Bi2Te2O5(TeO3)2 (P21/c), Bi vacancy, site 4e at 0.14 0.12 0.08 by r2SCAN with HSE06 band edges => unpaired electrons (charge +2) 1, unpaired electrons (charge +1) 0.00, unpaired electrons (charge -1) 0.00, unpaired electrons (charge -3) 0.00
orthorhombic barium neodymium gallium oxide BaNdGaO4 (No. 19), V_Ba center by r2SCAN with HSE06 band edges (remark: further charges may be stable) => unpaired electrons (charge +2) 0.00, unpaired electrons (charge 0) 0.00, unpaired electrons (charge -1) 1, unpaired electrons (charge -2) 0.00
orthorhombic vanadium pentoxide (V2O5) (No. 62), Ce_V center, 4c site (0.07, 0.25, 0.11) by r2SCAN+rVV10 with HSE06 band edges => unpaired electrons (charge +1) 0.00, unpaired electrons (charge 0) 1, unpaired electrons (charge -1) 0.00
Al4SiC4 (P63mc), Al on Si's site by r2SCAN with HSE06 band edges => unpaired electrons (charge 0) 1, unpaired electrons (charge -1) 0.00
chalcopyrite silver indium telluride, In_Te center by r2SCAN+rVV10 with HSE06 band edges => unpaired electrons (charge +1) 0.00, unpaired electrons (charge 0) 1, unpaired electrons (charge -1) 0.00
orthorhombic calcium indium phosphide Ca3InP3 (No. 62), P_In center by r2SCAN with HSE06 band edges (remark: further charges may be stable) => unpaired electrons (charge +2) 0.00, unpaired electrons (charge 0) 0.00, unpaired electrons (charge -1) 1, unpaired electrons (charge -2) 0.00
triclinic sodium metaphosphate (NaPO3) (No. 2), C_O center, Wyck. 2i, x/a = 0.13, y/b = 0.91, z/c = 0.24 by r2SCAN with HSE06 band edges => unpaired electrons (charge +2) 0.00, unpaired electrons (charge 0) 2, unpaired electrons (charge -1) 1, unpaired electrons (charge -2) 0.00
tetragonal praseodymium oxybromide (PrOBr) (No. 129), S_Br center by r2SCAN+rVV10 with HSE06 band edges => unpaired electrons (charge +3) 0.00, unpaired electrons (charge +2) 1, unpaired electrons (charge +1) 0.00, unpaired electrons (charge 0) 1, unpaired electrons (charge -1) 0.00
Zn4BeS5 (I-4m2), N on S's site, site 4f at 0 0.5 0.04 by r2SCAN with HSE06 band edges => unpaired electrons (charge +1) 0.00, unpaired electrons (charge 0) 1, unpaired electrons (charge -1) 0.00
C (Fd-3m), Se on C's site by r2SCAN with HSE06 band edges => unpaired electrons (charge +2) 0.00, unpaired electrons (charge +1) 1, unpaired electrons (charge 0) 0.00, unpaired electrons (charge -1) 1
orthorhombic barium calcium oxide BaCaO2 (No. 62), La_Ba center by r2SCAN with HSE06 band edges (remark: further charges may be stable) => unpaired electrons (charge +1) 0.00, unpaired electrons (charge 0) 1
tetragonal BaMgAsF (No. 129), Ba_Mg center by r2SCAN with HSE06 band edges => unpaired electrons (charge +1) 1, unpaired electrons (charge 0) 0.00